Calculated properties

Calculations on the reaction As-Se + H2O → As-OH + H-Se of one molecule with one As-Se bond in non-crystalline As2Se3 (in the product state after cleavage of one typical As–Se bond (length 2.43 Å, As–Se–As angle 98°, As center bound to 3 Se, departing Se to 2 As)) with r2SCAN+rVV10 (remark: a learned potential made the glass) yield a QTAIM charge of the attacked As center of 0.94 e, a Bader charge of the leaving selenium of -0.10 e, a Bader charge on the O atom of the molecule of -1.20 e and an atoms-in-molecules (AIM) net charge of the transferred hydrogen of -0.06 e.